When a W atom (bonded to 5 Cl, and to 2 Si and 2 Ni of the surface) of intact adsorbed WCl5 on clean (010)-oriented NiSi surface (Pnma convention, b shorter than a and c) (coverage 0.89 × 10¹⁴ cm⁻²) is calculated with PBEsol ΔSCF on r2SCAN+rVV10 geometries (remark: not checked against measurements; the thin slab distorts; the surface is metastable, as it has a lower form; at best metastable, as a reacted form is lower; about the mean of a spin-split line; less sure for a transition metal in a compound), the shift in W 4f7/2 core ionisation energy (binding energy plus adsorbate-free surface work function) relative to tungsten attached to 6 F in WF6 gas is -8.53 eV.